Calculated properties

Formula	Symmetry	Case	Functional	Remark	Result
PtSSe	No. 156	6 GPa	LDA	-	density of states within about 0.4 eV of the Fermi level 0.237 states/eV per atom
Cs2CoCl5F	No. 107	-	PBEsol	-	density of states within about 0.4 eV of the Fermi level 0.677 states/eV per atom; spin polarisation near the Fermi level -63.14 %; shear modulus (Hill average) 5.89 GPa; Young's modulus (Hill average) 15.08 GPa; highest zone-centre vibration of the computed cell 531.0 cm⁻¹; largest spin moment on one atom 0.791 μB
LaPbO	No. 129	-	r2SCAN+rVV10	doubtful	density of states within about 0.4 eV of the Fermi level 0.276 states/eV per atom
Mg6TlGaN	F-43m	-	AM05	-	density of states within about 0.4 eV of the Fermi level 0.392 states/eV per atom; highest zone-centre vibration of the computed cell 450.9 cm⁻¹; energy of mixing from Mg6Tl2N and Mg6Ga2N in the Fm-3m structure 5.652 meV/atom
Sn4CGe3	No. 38	-	mBEEF	-	density of states within about 0.4 eV of the Fermi level 0.257 states/eV per atom
NiPt5Cu4Ga2	No. 12	-	BEEF-vdW	-	density of states within about 0.4 eV of the Fermi level 0.477 states/eV per atom; energy of mixing from Ni3Cu2Ga and Pt3Cu2Ga in the Cmmm structure -1.943 meV/atom
ordered HgSn0.5Si0.5Bi2	No. 82	-	HSE06	-	density of states within about 0.4 eV of the Fermi level 0.118 states/eV per atom
AuCu3	No. 166	-	optB88-vdW	-	density of states within about 0.4 eV of the Fermi level 0.264 states/eV per atom
Ta2MoN3	P-62c	-	r2SCAN+SOC	-	density of states within about 0.4 eV of the Fermi level 0.361 states/eV per atom
Be4TeO3	No. 215	-	rMS-RPBEl	-	density of states within about 0.4 eV of the Fermi level 0.140 states/eV per atom
Zr2Ti3VC6	P4/mmm	-	HSE06	-	density of states within about 0.4 eV of the Fermi level 0.196 states/eV per atom
YSn3Sb4	No. 221	-	r2SCAN+rVV10	-	density of states within about 0.4 eV of the Fermi level 0.497 states/eV per atom
Ba2SnBi	No. 123	-	BEEF-vdW	-	density of states within about 0.4 eV of the Fermi level 0.566 states/eV per atom
ordered Hf0.5Zr0.5Se1.25Te0.75	No. 6	-	rVV10	-	density of states within about 0.4 eV of the Fermi level 0.224 states/eV per atom; highest zone-centre vibration of the computed cell 218.1 cm⁻¹
CaMgRh2N2	No. 69	-	AM05	-	density of states within about 0.4 eV of the Fermi level 0.408 states/eV per atom
Hf2Ti2In	No. 71	-	SCAN+rVV10	-	density of states within about 0.4 eV of the Fermi level 1.000 states/eV per atom; energy of mixing from Ti4In and Hf4In in the Immm structure -0.671 meV/atom
AuIn2	Fm-3m	-	rSCAN	-	density of states within about 0.4 eV of the Fermi level 0.320 states/eV per atom
CaPd3Au2	No. 65	-	HSE06	-	density of states within about 0.4 eV of the Fermi level 0.345 states/eV per atom
Rh3Pt3Au2Zn4	I4/mmm	-	LDA	-	density of states within about 0.4 eV of the Fermi level 0.728 states/eV per atom
ordered InGaGeTe0.5Se2.5	No. 38	-	r²SCAN	-	density of states within about 0.4 eV of the Fermi level 0.262 states/eV per atom; highest zone-centre vibration of the computed cell 175.5 cm⁻¹
Mg2RuInGa2	No. 12	-	HISS	-	density of states within about 0.4 eV of the Fermi level 0.306 states/eV per atom; shear modulus (Hill average) 55.61 GPa; Young's modulus (Hill average) 139.4 GPa; highest zone-centre vibration of the computed cell 300.6 cm⁻¹; Poisson's ratio (Hill average) 0.253; longitudinal speed of sound in a polycrystal 5.180 km/s
LaAg2ZnIn	No. 63	-	HSE06	-	density of states within about 0.4 eV of the Fermi level 0.469 states/eV per atom
HfV2Mn	Immm	-	HSE06	-	density of states within about 0.4 eV of the Fermi level 0.688 states/eV per atom
NbN	No. 189	-	PBEsol	-	density of states within about 0.4 eV of the Fermi level 0.171 states/eV per atom; highest zone-centre vibration of the computed cell 675.2 cm⁻¹